| Compound | Space group | Method | max. Γ phonon freq. (computed cell) [1/cm] |
|---|---|---|---|
| ScGa3InN5 | Imm2 | SevenNet-0 (machine-learned potential) | 577.7 |